MoCo2Al in Fm-3m
functional: DFT-PBE
average DOS within approximately ±0.2 eV of the Fermi level: 0.855 states/eV per atom
mean Fermi speed: 2.491 10⁵ m/s
spin polarization ratio near the Fermi energy: 31.34 %
maximum local spin moment: 1.149 μB

CoGe in Pm-3m
functional: DFT-PBEsol
average DOS within approximately ±0.2 eV of the Fermi level: 0.677 states/eV per atom
mean Fermi speed: 3.640 10⁵ m/s
spin polarization ratio near the Fermi energy: -38.88 %
maximum local spin moment: 0.788 μB

Ta₃Nb₃CN₂ in P3m1, -2.25% biaxial strain parallel to (0001)
functional: DFT-PBEsol
average DOS within approximately ±0.2 eV of the Fermi level: 0.407 states/eV per atom
strain-induced change in total energy: 20.20 meV per atom
⟨σ∥⟩ (tension positive): -10.86 GPa

PdPtNi6 in P4/mmm
functional: optB88-vdW
average DOS within approximately ±0.2 eV of the Fermi level: 1.654 states/eV per atom
spin polarization ratio near the Fermi energy: -70.24 %
maximum local spin moment: 0.725 μB

HfWSbP in Imm2
functional: DFT-r2SCAN
remark: doubtful
average DOS within approximately ±0.2 eV of the Fermi level: 0.145 states/eV per atom

Hf₃AuZn₂ in P3̄m1
functional: LAK
average DOS within approximately ±0.2 eV of the Fermi level: 0.856 states/eV per atom

Ta₃WC₄ in C2/m, +3% (001) biaxial strain, out-of-plane dimension fixed
functional: DFT-PBEsol
average DOS within approximately ±0.2 eV of the Fermi level: 0.385 states/eV per atom

Sr4In2PN in Amm2, +2% uniaxial strain along [100], other dimensions held
functional: DFT-r2SCAN
remark: doubtful: the average over energy may be far from the value at the Fermi level itself, and can even change the other way
average DOS within approximately ±0.2 eV of the Fermi level: 0.462 states/eV per atom

KCoMnAs₂ in I4̄m2
functional: DFT-PBE
remark: doubtful
average DOS within approximately ±0.2 eV of the Fermi level: 0.372 states/eV per atom
spin polarization ratio near the Fermi energy: -27.49 %
maximum local spin moment: 2.212 μB

HfWTa₂Si₄ in Pm
functional: revTPSS
average DOS within approximately ±0.2 eV of the Fermi level: 0.474 states/eV per atom

NbTaC2 in P4/mmm, on the lattice of HfTaC2
functional: DFT-PBEsol
average DOS within approximately ±0.2 eV of the Fermi level: 0.349 states/eV per atom
mean Fermi speed: 8.312 10⁵ m/s

MnFePd₃Ni₃ in Amm2
functional: DFT-r2SCAN
average DOS within approximately ±0.2 eV of the Fermi level: 0.517 states/eV per atom
spin polarization ratio near the Fermi energy: -50.64 %
maximum local spin moment: 3.899 μB